DFT results

rMS-RPBEl predicts that Ag2Al2Se3S in C2, no. 5 has a volume per atom of 24.2 Å3/atom.
r²SCANh predicts that In3Al3NP5 in P3m1 has a volume per atom of 21.2 Å3/atom.
MACE-MPA-0 (machine-learned potential) gives In3Al2As3Sb2 in R3m, no. 160 (+3% (10-10) biaxial strain, out-of-plane dimension fixed) an energy relative to the unstrained structure of 17.47 meV atom⁻¹ and an average in-plane stress (σxx + σyy)/2 (tensile > 0) of 2.940 GPa.
mBEEF predicts that ZrCuPdAl in F-43m (on the lattice of ZrIrPdAl) has a mean density of states in a window of roughly ±0.2 eV centred on EF of 0.390 states/eV per atom and a mean Fermi velocity ⟨vF⟩ of 4.707 10⁵ m/s.
PBEsol gives Hg5SSe4 in I4/mmm, no. 139 a theoretical density of 10.06 g/cm³, an average nearest-neighbor distance of 2.770 Å, an a of 3.973 Å, a unit-cell edge length c of 28.24 Å and a mean distance between the mercury site and the 6 closest atoms of 2.814 Å.
PET-MAD-S 1.6 (machine-learned potential) predicts that L12 Cu3Ag in Pm-3m (remark: without LO-TO splitting) has a highest-frequency Γ mode without LO–TO splitting of 218 cm^-1.
PET-MAD-S 1.6 (machine-learned potential) predicts that MgSrNF in R3m, no. 160 (remark: doubtful: the cell is unstable against strain in DFT) has an elastic stiffness coefficient c11 of 123.2 GPa, an elastic stiffness coefficient c12 of 25.81 GPa, an elastic stiffness coefficient c13 of -9.49 GPa, an elastic stiffness coefficient c33 of 13.24 GPa and an elastic stiffness coefficient c44 of -11.96 GPa.
HISS predicts that TaNbAl6 in P4/mmm, no. 123 has a mean density of states in a window of roughly ±0.2 eV centred on EF of 0.484 states/eV per atom.
OFR2 predicts that Ag2CdSiSe2Te2 in Fmm2, no. 42 (remark: doubtful: it includes the strain energy of another functional's geometry) has a ΔEf of -0.25 eV atom⁻¹.
rev-vdW-DF2 predicts that ZrRu2Sn in Fm-3m, no. 225 (ε_biax = -0.5% in the (001) plane) (remark: without LO-TO splitting) has a highest-frequency Γ mode without LO–TO splitting of 206 cm^-1.
r²SCAN+D3(BJ) predicts that W3MoSO7 in Pm, no. 6 has a mean separation ⟨d⟩ between sulfur and its 3 closest neighbors of 2.364 Å and a mean separation ⟨d⟩ between oxygen and its 3 closest neighbors of 2.039 Å.
r2SCAN gives HgTl2PbCl4 in C2/m, no. 12 a ΔEf of -1.09 eV atom⁻¹.